Calculated properties

We ran hybrid DFT (HSE06) on a defect pair of an O-site vacancy and a B substitutional on Si (VO–BSi) in tetragonal hafnium silicate (I4₁/amd) (charge +2, spin 1/2, about Cs symmetry, nucleus: B with 3 O at 1.34 to 1.41 Å, part of the defect, 1.41 Å from the atom with the most spin) (remark: in a test radical the isotropic part was over 25% off the all-electron value) and found that its principal ¹¹B hyperfine value (smallest in size) is -17.9 MHz, its principal ¹¹B hyperfine value (middle in size) is -29.3 MHz, its principal ¹¹B hyperfine value (largest in size) is -34.0 MHz and its core-polarization part of the isotropic ¹¹B hyperfine coupling is 2.23 MHz.
When a Si substitutional on B (SiB) in hexagonal boron nitride (at the measured lattice, charge 0, spin 1/2, about C3v symmetry, nucleus: B with 3 N at 1.45 Å, 4.05 Å from the atom with the most spin, mean of 3 alike) is calculated with hybrid DFT (HSE06) (remark: in a test radical the isotropic part was over 25% off the all-electron value), the principal ¹¹B hyperfine value (smallest in size) is -0.53 MHz, the principal ¹¹B hyperfine value (middle in size) is -0.59 MHz, the principal ¹¹B hyperfine value (largest in size) is 0.82 MHz and the core-polarization part of the isotropic ¹¹B hyperfine coupling is 0.05 MHz.